DFT results

Calculations on a-Zn$_{0.71}$Ge$_{0.15}$W$_{0.14}$O$_x$ with r2SCAN+rVV10 (remark: a learned potential made the glass) yield a mean Born charge (Ge) of 3.31 e, a mean Born charge (O) of -1.95 e, a mean Born charge (W) of 5.30 e and a mean Born charge (Zn) of 2.20 e.
With r2SCAN+rVV10, we obtain for a-Hf$_{0.71}$Ti$_{0.14}$Al$_{0.09}$Zr$_{0.06}$O$_x$ (remark: a learned potential made the glass) a mean Born charge (Al) of 3.13 e, a mean Born charge (Hf) of 5.02 e, a mean Born charge (O) of -2.45 e, a mean Born charge (Ti) of 4.72 e and a mean Born charge (Zr) of 5.03 e.
With r2SCAN+rVV10, we obtain for amorphous Al80Sc12La8 oxide (remark: a learned potential made the glass) a mean Born charge (Al) of 2.73 e, a mean Born charge (La) of 3.93 e, a mean Born charge (O) of -1.95 e and a mean Born charge (Sc) of 3.48 e.
Calculations on a-Ta$_{0.65}$Ga$_{0.35}$O$_x$ with r2SCAN+rVV10 (remark: a learned potential made the glass) yield a mean Born charge (Ga) of 3.26 e, a mean Born charge (O) of -2.27 e and a mean Born charge (Ta) of 5.74 e.
With r2SCAN+rVV10, we obtain for amorphous aluminum hafnium silicon oxynitride (Al$_{0.7}$Hf$_{0.22}$Si$_{0.08}$O$_{0.931}$N$_{0.479}$) (remark: a learned potential made the glass) a mean Born charge (Al) of 2.78 e, a mean Born charge (Hf) of 4.54 e, a mean Born charge (N) of -2.49 e, a mean Born charge (O) of -2.13 e and a mean Born charge (Si) of 3.17 e.
Calculations on a-Se$_{0.32}$As$_{0.28}$Ge$_{0.23}$S$_{0.17}$ with r2SCAN+rVV10 (remark: a learned potential made the glass) yield a mean Born charge (As) of 0.48 e, a mean Born charge (Ge) of 2.35 e, a mean Born charge (S) of -1.65 e and a mean Born charge (Se) of -1.26 e.
Calculations on a-Zr$_{0.6}$Y$_{0.4}$O$_x$ with r2SCAN+rVV10 (remark: a learned potential made the glass) yield a mean Born charge (O) of -2.52 e, a mean Born charge (Y) of 3.88 e and a mean Born charge (Zr) of 4.97 e.
Calculations on amorphous Al76Ba12Sr12 oxynitride with 31% N with r2SCAN+rVV10 (remark: a learned potential made the glass) yield a mean Born charge (Al) of 2.50 e, a mean Born charge (Ba) of 2.68 e, a mean Born charge (N) of -2.28 e, a mean Born charge (O) of -2.02 e and a mean Born charge (Sr) of 2.48 e.